Q: What does r²SCAN give for Ta5V2C6Si (R3m, rhombohedral) ((0001) plane strained biaxially by +2%)?
A: The out-of-plane strain ε⊥ for the (0001) orientation is -1.513 %.

Q: What does rev-vdW-DF2 give for h-boron nitride ((0001) plane strained biaxially by +2.4%)?
A: The out-of-plane strain ε⊥ for the (0001) orientation is 0.383 %.

Task: estimate the PBEsol result for MnFe2 (P-3m1, trigonal) ((0001) plane strained biaxially by -3%).
Answer: out-of-plane strain ε⊥ for the (0001) orientation 2.013 %

Task: estimate the PBE+D3(BJ) result for zirconium ditelluride (ZrTe2) (P-3m1, trigonal) ((0001) plane strained biaxially by +0.5%).
Answer: out-of-plane strain ε⊥ for the (0001) orientation -0.240 %

Task: estimate the PBE result for Li9Sn4 (P63/mmc, hexagonal) ((0001) plane strained biaxially by -0.8%).
Answer: out-of-plane strain ε⊥ for the (0001) orientation 0.053 %

Q: What does PBEsol give for Cd4ZnO5 (R-3m) (+1.6% biaxial strain in the (0001) plane)?
A: The out-of-plane strain ε⊥ for the (0001) orientation is -1.673 %.

Q: What does PBE+D3(BJ) give for Hf2S3Se (P3m1) (+1.5% biaxial strain in the (0001) plane)?
A: The out-of-plane strain ε⊥ for the (0001) orientation is -0.626 %.

Q: What does PBEsol give for Mn2CoNiGe2 (P-6m2, hexagonal) ((0001) plane strained biaxially by -1%)?
A: The out-of-plane strain ε⊥ for the (0001) orientation is 0.626 %.

Task: estimate the PBE result for RhCo (R-3m) (-1.5% biaxial strain in the (0001) plane).
Answer: out-of-plane strain ε⊥ for the (0001) orientation 0.786 %

Q: What does PBEsol give for RhPd (R-3m, rhombohedral) ((0001) plane strained biaxially by +2.25%)?
A: The out-of-plane strain ε⊥ for the (0001) orientation is -1.598 %.

Q: What does PBE give for Ru2IrCo (P3m1, trigonal) ((0001) plane strained biaxially by +2%)?
A: The out-of-plane strain ε⊥ for the (0001) orientation is -1.218 %.

Q: What does PBE give for rhodium(III) oxide (Rh2O3) (R-3c, rhombohedral) ((0001) plane strained biaxially by +2%)?
A: The out-of-plane strain ε⊥ for the (0001) orientation is -2.394 %.

Q: What does PBE+D3(BJ) give for tungsten disulfide (WS2) (P63/mmc, hexagonal) ((0001) plane strained biaxially by +0.5%)?
A: The out-of-plane strain ε⊥ for the (0001) orientation is -0.161 %.

Task: estimate the r²SCAN result for SnGe3 (P-6m2) (-2% biaxial strain in the (0001) plane).
Answer: out-of-plane strain ε⊥ for the (0001) orientation 0.741 %

Task: estimate the r²SCAN result for delta′-niobium nitride (P63/mmc, hexagonal) ((0001) plane strained biaxially by +3%).
Answer: out-of-plane strain ε⊥ for the (0001) orientation -1.450 %

Q: What does r2SCAN+D3(BJ) give for ordered AlTe0.5Se0.375S0.125 (P3m1, trigonal) ((0001) plane strained biaxially by -1.2%)?
A: The out-of-plane strain ε⊥ for the (0001) orientation is 0.681 %.

Q: What does PBE+D3(BJ) give for WMoSe2Te2 (P3m1) (+2.25% biaxial strain in the (0001) plane)?
A: The out-of-plane strain ε⊥ for the (0001) orientation is -0.919 %.

Q: What does PBEsol give for CuZn (R-3m, rhombohedral) ((0001) plane strained biaxially by +2.25%)?
A: The out-of-plane strain ε⊥ for the (0001) orientation is -1.369 %.

Task: estimate the PBE+D3(BJ) result for 1T-TiSe2 (P-3m1) (-1.5% biaxial strain in the (0001) plane).
Answer: out-of-plane strain ε⊥ for the (0001) orientation 0.856 %

Q: What does PBEsol give for ordered GaP0.25As0.5Sb0.25 (R3m, rhombohedral) ((0001) plane strained biaxially by +2%)?
A: The out-of-plane strain ε⊥ for the (0001) orientation is -0.938 %.

Q: What does PBE+D3(BJ) give for TaWS2Se2 (P3m1) (+1.5% biaxial strain in the (0001) plane)?
A: The out-of-plane strain ε⊥ for the (0001) orientation is -0.398 %.

Q: What does r2SCAN+D3(BJ) give for Hf3Zr2S5Te5 (P3m1) (+1% biaxial strain in the (0001) plane)?
A: The out-of-plane strain ε⊥ for the (0001) orientation is -0.581 %.

Task: estimate the PBEsol result for Cu2InGaO4 (P-3m1) (+2.4% biaxial strain in the (0001) plane).
Answer: out-of-plane strain ε⊥ for the (0001) orientation -1.291 %

Q: What does PBE+D3(BJ) give for MoVS2Se2 (P-6m2, hexagonal) ((0001) plane strained biaxially by +0.75%)?
A: The out-of-plane strain ε⊥ for the (0001) orientation is -0.318 %.

Task: estimate the PBEsol result for hexagonal WC (P-6m2) (-1.5% biaxial strain in the (0001) plane).
Answer: out-of-plane strain ε⊥ for the (0001) orientation 0.592 %

Q: What does PBEsol give for LiAsO3 (R-3c) (+1.5% biaxial strain in the (0001) plane)?
A: The out-of-plane strain ε⊥ for the (0001) orientation is -0.345 %.

Task: estimate the PBE+D3(BJ) result for ordered GaTe0.25Se0.5S0.25 (R3m, rhombohedral) ((0001) plane strained biaxially by +4.5%).
Answer: out-of-plane strain ε⊥ for the (0001) orientation -3.171 %

Task: estimate the PBE result for ordered Ga0.5Al0.5N (P3m1, trigonal) ((0001) plane strained biaxially by -2%).
Answer: out-of-plane strain ε⊥ for the (0001) orientation 0.947 %

Q: What does PBEsol give for Mg6S4TeSe (P3) (-2.4% biaxial strain in the (0001) plane)?
A: The out-of-plane strain ε⊥ for the (0001) orientation is 2.457 %.

Q: What does LDA give for ordered Si0.25Ge0.75 (P3m1, trigonal) ((0001) plane strained biaxially by -0.75%)?
A: The out-of-plane strain ε⊥ for the (0001) orientation is 0.259 %.

Task: estimate the PBEsol result for β-tridymite SiO2 (P63/mmc) (+2.4% biaxial strain in the (0001) plane).
Answer: out-of-plane strain ε⊥ for the (0001) orientation -1.692 %

Q: What does PBE give for Pt2NiCu3 (P-3m1, trigonal) ((0001) plane strained biaxially by -2%)?
A: The out-of-plane strain ε⊥ for the (0001) orientation is 1.696 %.